Computed values

| compound | space group | system | method | mean atomic volume [A^3/atom] |
|---|---|---|---|---|
| Cu3SbTe4 | Pmm2 | Aem2 order | PET-OMat-S (machine-learned potential) | 28.6 |